AlRh in Pm-3m, cubic, suspended (110)-oriented film, 0.21 nm in thickness,, 1 ML, T = 300 K, I ∥ [1-10] by PBEsol on rescaled r²SCAN geometries (remark: not checked against measurements) => Sharvin conductance per unit width 3.43 G₀/nm, ballistic conductance per unit cross-sectional area 1.27 ×10¹⁵ S/m², ballistic conductance per unit area normalised by its bulk value 2.99, conductivity ratio σ/σ_bulk assuming equal, constant relaxation times 2.60, majority-spin ballistic conductance fraction G_maj/(G_maj + G_min) 48 %
polar orthorhombic (Pca21) ZrO2 with Zn on 6.25% of the cation sites and compensating vacancies on 3.12% of the O sites, fully relaxed, one Zr30Zn2O62 special quasirandom structure (SQS), single-domain, x_1 along the long axis and x_3 along P, with P referenced to fluorite by HSE06 hybrid DFT (remark: not checked against measurements) => C44 70 GPa, C55 63 GPa, C66 85 GPa